Cs$_{6}$BaBr$_{8}$ [R$\bar{3}$, #148] by r2SCAN+rVV10 -> electrons per atom (filled shells, Cs 5p) 6.0, band centre from the valence band top (filled shells, Cs 5p) -6.58 eV, electrons per atom (filled shells, Ba 5p) 6.0, band centre from the valence band top (filled shells, Ba 5p) -11.06 eV, electrons per atom (filled shells, Br 4p) 5.8, band centre from the valence band top (filled shells, Br 4p) -0.67 eV